{"formula": "atomic Cl adsorbed on Si-terminated NbSi2(10-12) precovered with 3.9 SiCl per nm²", "case": "1.53 nm² cell", "xc": "rev-vdW-DF2", "net Bader charge on the adsorbate [e]": -0.68, "work function change on adsorption [eV]": -0.03, "highest harmonic wavenumber of the adsorbate [cm-1]": 271}
{"formula": "cubic Sc2O3", "sg": "Ia-3", "case": "interstitial Ru", "xc": "DFT-r2SCAN", "remark": "this charge state isn't settled", "distance from the Ru atom to its nearest neighbour, O (charge +5) [Å]": 1.96}
{"formula": "a-GaZnO (Ga:Zn = 2:1)", "case": "Ga atom (bonded to 4 O; 3.21 Å from the defect) at an O vacancy with one H 3.6 Å away (charge -1; as H on metal; the missing O was bonded to 2 Ga and 1 Zn; the metals nearest to the vacant site are Ga at 1.5 Å, Ga at 1.6 Å, Zn at 2.1 Å, Ga at 3.2 Å and Ga at 3.2 Å)", "xc": "LAK on r²SCAN geometries", "remark": "such values missed their lab check; a learned potential made the glass; metals trap two of the electrons; includes a lasting rearrangement of the glass; the sign means little, as η is near 1", "quadrupole coupling C_Q of ⁷¹Ga [MHz]": -15.1}
{"formula": "bare GaAs(110) surface", "case": "C atom (bonded to 3 H and N; one of 6 alike) of intact adsorbed HfCp(NMe2)3, coverage 0.74 per nm²", "xc": "HSE06 ΔSCF on r²SCAN+rVV10 geometries", "remark": "its lab check passed, but had no case like this", "core-level C 1s binding energy (from the vacuum level of the adsorbate-free surface, calibrated to one measured line) [eV]": 290.27}
{"formula": "amorphous Ta2O5 with 4.7 OH groups/nm²", "case": "N atom (in C4H14N2OZr; bonded to 2 C and Zr; accepting an H bond from O) of the adsorbed product of the step O-Zr(NMe2)3* + H2O → O-Zr(NMe2)2(OH)* + HNMe2 (earlier: Zr(NMe2)4 binds at O-H and loses NMe2 as HNMe2), coverage 0.79 per nm²", "xc": "PBEsol ΔSCF on r²SCAN+rVV10 geometries", "remark": "not checked against measurements; one small patch, and a learned potential made the glass; the surface is metastable, as it has a lower form; one NMe2 had taken a further hydrogen beforehand, which the equation doesn't show; the product may have lower forms", "core-level N 1s binding-energy shift (relative to N bonded to 2 C and Zr in gaseous Zr(NMe2)4) [eV]": 0.10}
{"formula": "amorphous Hf2Si2O5N2 network", "case": "reaction Hf-N + HCl → Hf-Cl + H-N of one molecule with one Hf-N bond, at one 2.55 Å bond picked as typical, with the attacked Hf bonded to 3 N and 3 O, and the leaving N to 2 Si and 2 Hf at angles of 94°, 97° and 132° to the bond", "xc": "r²SCAN on r²SCAN+rVV10 geometries", "remark": "the same calculation in r2SCAN+rVV10 missed its lab check on reaction energies; a learned potential made the glass; other bonds change too; the search is unsure in glasses with a metal; the molecule falls apart with no barrier; the attacked bond doesn't fully break; includes a lasting rearrangement of the glass", "reaction energy (from the free gas and the empty glass, negative if favourable) [eV]": 0.28}
{"formula": "β-gallium sesquioxide", "sg": "C2/m", "case": "Ga vacancy next to Ga-site Be (VGa–BeGa), charge -1, spin 1/2, on the Ga site with 4 O at a mean 1.84 Å and the Ga site with 6 O at a mean 2.00 Å, about C1 symmetry, nucleus: Ga with 5 O at 1.87 to 1.99 Å, part of the defect, 3.3 Å from the atom with the most spin", "xc": "DD-PBE0 on HSE06 geometries", "remark": "this charge is never the stable one; the ground state is unsure", "net spin on the atom (in its Voronoi cell) [electrons]": -0.001}
{"formula": "SrMoO3(001)/wz-GaN(0001)/SrMoO3(001) heterostructure in short circuit with MoO2 electrode termination at both interfaces", "case": "8 cation planes thick, cubic perovskite SrMoO3 strained to fit the film, abrupt single-domain model, at the interface that the polarization points toward", "xc": "r²SCAN+rVV10", "remark": "not checked against measurements", "areal density of contacts from the film's Ga to the electrode's O [per nm²]": 5.1, "shortest length of contacts from the film's Ga to the electrode's O [Å]": 1.93, "mean length of contacts from the film's Ga to the electrode's O [Å]": 1.95, "areal density of contacts from the film's Ga to the electrode's Mo [per nm²]": 16.5, "shortest length of contacts from the film's Ga to the electrode's Mo [Å]": 2.53, "mean length of contacts from the film's Ga to the electrode's Mo [Å]": 2.93}
{"formula": "O-covered Mo(110) (0.50 ML, threefold sites, 2×1)", "case": "O atom (in C4H9O; bonded to C, and to 2 Mo of the surface) of reacted Hf(OtBu)4 (split into C12H27HfO3 (on O) and C4H9O (on Mo)), coverage 0.55 per nm²", "xc": "r²SCAN ΔSCF on r²SCAN+rVV10 geometries", "remark": "its lab check passed, but had no case like this; other products may be lower", "core-level O 1s binding energy (from the Fermi level, calibrated to one measured line) [eV]": 530.76}
{"formula": "h-BN", "sg": "P63/mmc", "case": "N on B's site next to interstitial H, at the measured lattice, charge 0, spin 1/2, about Cs symmetry, nucleus: B with 3 N at 1.42 to 1.46 Å, 2.92 Å from the atom with the most spin, mean of 2 alike", "xc": "r²SCAN on HSE06 geometries", "quadrupole coupling eQVzz/h of ¹¹B [MHz]": 3.78, "net spin on the atom (in its Voronoi cell) [electrons]": 0.005}
{"formula": "rutile magnesium difluoride", "sg": "P42/mnm", "case": "Mg-site Cd (CdMg)", "xc": "DFT-r2SCAN", "Bader charge of the Cd atom (defect charge 0) [e]": 1.52, "Bader charge of the Cd atom (defect charge -2) [e]": 0.22}
{"formula": "gaseous Ag(PMe3)", "case": "name: (trimethylphosphine)silver", "xc": "G0W0@ωB97X-D3(BJ)//ωB97X-D3(BJ)", "remark": "not checked against measurements", "binding energy of occupied level 13 (counted from the highest, with levels of like energy grouped) [eV]": 23.1, "binding energy of occupied level 14 (counted from the highest, with levels of like energy grouped) [eV]": 24.9}
{"formula": "In-Ga-Zn oxide (amorphous, 3:2:1 metal atomic ratio)", "case": "O atom (bonded to 2 Ga and 1 Zn; 2.55 Å from the defect) at an O vacancy with one H 2.9 Å away (charge -1; as H on metal; the missing O was bonded to 1 In, 1 Ga and 2 Zn; the metals nearest to the vacant site are Ga at 1.7 Å, In at 1.9 Å, Zn at 2.2 Å, Zn at 2.3 Å and In at 3.6 Å)", "xc": "DFT-r2SCAN", "remark": "not checked against measurements; a learned potential made the glass; it may ionize in a larger cell; metals trap two of the electrons, and in HSE06 such forms are almost never as stable as charge +1; without the cell's charged background, about 0.2 eV higher per unit of positive charge; with the core hole its sign may differ", "initial-state O 1s binding-energy shift (relative to its element's mean in the defect-free film) [eV]": -0.15, "initial-state O 1s binding-energy shift (relative to the same atom without the defect) [eV]": -0.24}
{"formula": "carbon solute at the Σ11[1-10](113) symmetrical tilt grain boundary in face-centered cubic gold", "case": "one solute atom per 0.71 nm²", "xc": "DFT-PBEsol", "remark": "only its sign in r2SCAN was checked against measurements", "Rice-Wang change in the work of separation per solute atom (negative if embrittling) (solute left where the cleavage finds it) [eV]": -0.54}
{"formula": "one chlorine atom introduced into the amorphous Ta50C25N25 structure", "case": "in one cell, at the most stable site, with nearby atoms Ta 2.44, Ta 2.55, Ta 2.56, Ta 2.76 Å away", "xc": "DFT-r2SCAN", "remark": "a most stable site has a host atom moved to another place, and a lower one may have been missed; a learned potential made the glass", "Bader charge of Cl [e]": -0.80, "rough partial volume of Cl [Å³]": 23.0, "largest displacement of a host atom (one of N) [Å]": 1.61}
{"formula": "SiO2 on 4H-SiC(11-20)", "case": "Si atom (bonded to 2 O at 1.65 to 1.68 Å, 1 C at 1.88 Å and 1 Si at 2.37 Å; 1.5 Å from the defect's centre; 0.7 Å into the amorphous SiO2 from the interface) at an O vacancy (charge -2; 2.0 Å into the amorphous SiO2 from the interface) in a stack", "xc": "HSE06 ΔSCF", "remark": "atoms' shifts narrowly missed their lab check; one small model of the interface; its carriers may lie in a trap of the stack's own; the defect has rebonded away from its first site; the frozen core made Si's shifts 12% too large in test molecules", "core-level Si 2p binding-energy shift (relative to the same atom without the defect) [eV]": -1.72}
{"formula": "a 6-atom Re cluster on bare ZrN(100)", "case": "unreacted with the surface", "xc": "RPBE", "remark": "the same calculation in r2SCAN+rVV10 missed its lab check; the program warned about an electronic state; the flat form isn't level", "energy of the heaped or upright form less the flat-lying form [eV]": -0.83}
{"formula": "a-GaZnO (Ga:Zn = 5:1)", "case": "H atom (neighbours Ga at 1.54 Å (which has 3 O); nearest O at 2.33 and 2.42 Å) at an O vacancy with one H 2.8 Å away (charge -1; as H on metal; the missing O was bonded to 3 Ga; the metals nearest to the vacant site are Ga at 1.5 Å, Ga at 1.6 Å, Ga at 2.3 Å, Ga at 2.9 Å and Ga at 3.1 Å)", "xc": "LAK on r²SCAN geometries", "remark": "such values missed their lab check, which had only other elements; a learned potential made the glass; metals trap two of the electrons", "quadrupole coupling C_Q of ²H [MHz]": 0.085, "field-gradient asymmetry η": 0.05}
{"formula": "F on O's site in amorphous Ga-Zn oxide (Ga:Zn = 1:5)", "case": "at an O site originally bonded to Ga at 1.80 Å, Ga at 1.82 Å, Zn at 1.96 Å", "xc": "DFT-r2SCAN", "remark": "a learned potential made the glass; not checked against measurements; one site in one model; includes a lasting rearrangement of the glass", "Fermi level, counted upwards from the conduction band minimum, at which the ion takes two electrons and parts into a neutral O vacancy and a distant ion (charge +1) [eV]": 0.66}
{"formula": "initially bare Ag(111), after adsorbing 4.6 H per nm²", "case": "removal of one surface atom as AgH(g), 0.86 nm² cell", "xc": "rev-vdW-DF2//r²SCAN+rVV10", "remark": "not checked against measurements; an upper bound", "removal energy (at the easiest site found, with any ligands taken from the surface) [eV]": 2.93}
{"formula": "partially F-terminated AlN(0001) (three F to every four top Al atoms)", "case": "surface Al atom (bonded to 3 N; 2.0 Å below the adsorbate-free surface's top heavy atom) beside reacted ZnEt2 (split into C2H5Zn (on F) and C2H5 (on Al)), coverage 1.00 per nm²", "xc": "r²SCAN ΔSCF on r²SCAN+rVV10 geometries", "remark": "its lab check passed, but had no case like this; the slab has an unscreened polarization field; the slab's own field lowers the top's lines by roughly 0.55 eV against the substrate's; other products may be lower", "initial-state part of the Al 2p3/2 shift (relative to the substrate's own line) [eV]": 0.52}
{"formula": "hydroxylated w-ZnO(10-10), 3.0 OH_t + 3.0 OH_b + 3.0 H2O per nm²", "case": "C atom (in C2H3O2; bonded to 2 O and C) of reacted acetic acid (split into C2H3O2 (on Zn) and H (on O)), coverage 0.75 per nm²", "xc": "PBEsol ΔSCF on r²SCAN+rVV10 geometries", "remark": "other products may be lower; less sure, as electrons probably drifted into a level that the hole pulls down", "core-level C 1s binding energy (from the vacuum level of the adsorbate-free surface, calibrated to one measured line) [eV]": 293.02}
{"formula": "Rh adatom on Hf(0001)", "xc": "DFT-PBEsol", "remark": "the same calculation in r2SCAN+rVV10 missed its lab check on barriers", "hopping diffusion barrier in the easiest direction [eV]": 0.370}
{"formula": "hexagonal La2O3", "sg": "P-3m1", "case": "Y on La's site next to a vacancy of O, charge 0, on the O site with 6 La at 2.73 Å, atom: Y with 6 O at 2.22 to 2.80 Å, part of the defect", "xc": "r²SCAN ΔSCF", "remark": "such values missed their lab check, which had only other elements", "initial-state part of the Y 3d shift (relative to Y on La's site at charge 0) [eV]": -0.13}